The (11-20) surface of GaVGe2 (P3m1) (8.2 Å film) was studied in DFT (PBE), where its vacuum work function equals 4.29 eV.
A (001)-oriented film of TiCu (about 12 Å thick, with W for the outermost Ti) was studied in DFT (PBE), where its computed band-gap energy equals 0.00 eV.
Within DFT (PBE), a neutral silicon vacancy (V(Si)) in SiGe (Pmma) (32-atom cell, Si-rich) is found to have a defect formation energy of 3.11 eV.
Within r2SCAN+rVV10, HfTaC2 (R-3m) is found to have a N(E) within ~0.4 eV of E_F of 0.247 states/eV per atom.
Within r2SCAN meta-GGA, the (001) surface of C54 TiSi2 (Fddd) (8.5 Å film) is found to have a surface energy γ of 2.03 J/m².
Within HSEsol, a neutral lithium vacancy (V(Li)) (site 1 of 2) in Li4Cd2SiGeO8 (Pm) (32-atom cell) is found to have a computed largest spacing between adjacent energy levels near the Fermi level of 3.690 eV, a computed highest occupied to lowest unoccupied eigenvalue gap of 0.164 eV, a total spin magnetic moment of the cell of 1 μB and a max. atomic spin moment m_s of 0.382 μB.
In experiments on ZrN (Fm-3m), the work function is 3.9 eV. The (10-10) surface of ZrN (P6_3/mmc) (11.1 Å film) was studied in DFT (PBEsol), where its vacuum work function equals 4.03 eV.
Within DFT (PBE), GeSiO4 (P2_1/c) is found to have a V/N of 8.8 Å³/atom.
Within PBE+D3(BJ), an isolated sheet of In2Ga2SSe3 (Cm) (2 layers) is found to have an energy of cleavage of 0.31 J/m².
The (11-20) surface of CsKBr2 (R-3m) (9.9 Å film) was studied in SCAN, where its electron affinity χ equals 1.29 eV.
Within HSE06+D3(BJ), Al2AsP (P-4m2) is found to have a computed band-gap energy of 1.94 eV.
A phosphorus substitutional on sulfur (P(S)) (site 3 of 3) in Sn2S3Se (P3m1) (1 in 12) was studied in PBE+D3 (remark: doubtful: the moment doesn't fit the electron count, so bands are partly filled on this k-mesh), where its computed largest spacing between adjacent energy levels near the Fermi level equals 0.366 eV and its computed highest occupied to lowest unoccupied eigenvalue gap equals 0.000 eV.
Within r2SCAN meta-GGA, a (001)-oriented film of CuAsS (about 11 Å thick) is found to have a vacuum work function of 4.96 eV.
A neutral tantalum vacancy (V(Ta)) (site 2 of 3) in TiTa3Al2C2 (P3m1) (32-atom cell, from the pure elements) was studied in DFT (PBEsol) (remark: doubtful), where its defect formation energy equals 3.95 eV.
An arsenic substitutional on silicon (As(Si)) in Mn4Si3Ge (R3) (16.7% As) was studied in AM05 (remark: doubtful: the average over energy may be far from the value at the Fermi level itself, and can even change the other way), where its spin polarization near the Fermi level equals -15.57 %.
An isolated sheet of HfTe2 (P-3m1) (2 layers) was studied in PBE+D3(BJ), where its vacuum work function equals 4.75 eV.